- KTb2CuS4 (space group Cmcm): GW (G0W0 from r2SCAN) quasiparticle weight at valence top 0.72, quasiparticle weight at conduction bottom 0.79
- AgCuAl2Se4 (space group I-42m): GW (G0W0 from r2SCAN) quasiparticle weight at valence top 0.74, quasiparticle weight at conduction bottom 0.80
- CuAlTeSe (space group Cc): GW (G0W0 from r2SCAN) quasiparticle weight at valence top 0.73, quasiparticle weight at conduction bottom 0.79
- Cd2OSe (space group I-42d): GW (G0W0 from HSE06) quasiparticle weight at valence top 0.75, quasiparticle weight at conduction bottom 0.80, calculated band gap with spin-orbit coupling 1.24 eV, calculated least direct gap with spin-orbit coupling 1.24 eV
- CuInGeSe4 (space group I-4): GW (G0W0 from r2SCAN) quasiparticle weight at valence top 0.71, quasiparticle weight at conduction bottom 0.78
- BaAu2SiTe4 (space group I222): GW (G0W0 from HSE06) quasiparticle weight at valence top 0.79, quasiparticle weight at conduction bottom 0.80, calculated band gap with spin-orbit coupling 0.97 eV, calculated least direct gap with spin-orbit coupling 0.97 eV
- copper zinc tin sulfide (Cu2ZnSnS4) (space group Pmn2_1): GW (G0W0 from r2SCAN) quasiparticle weight at valence top 0.67, quasiparticle weight at conduction bottom 0.74
- AgCu2AsS4 (space group I-42m): GW (G0W0 from r2SCAN) quasiparticle weight at valence top 0.67, quasiparticle weight at conduction bottom 0.72
- Ag2GeTe2S (space group Cmc21): GW (G0W0 from HSE06) quasiparticle weight at valence top 0.77, quasiparticle weight at conduction bottom 0.78
- PZT 75/25 (Pb4Zr3TiO12) (space group Pm): GW (G0W0 from r2SCAN) quasiparticle weight at valence top 0.77, quasiparticle weight at conduction bottom 0.82, calculated band gap with spin-orbit coupling 4.06 eV
- BaAg2Hg2O4 (space group P4/nbm): GW (G0W0 from r2SCAN) quasiparticle weight at valence top 0.74, quasiparticle weight at conduction bottom 0.81
- lanthanum zirconate (La2Zr2O7) (space group Cmc2_1): GW (G0W0 from r2SCAN) quasiparticle weight at valence top 0.76, quasiparticle weight at conduction bottom 0.81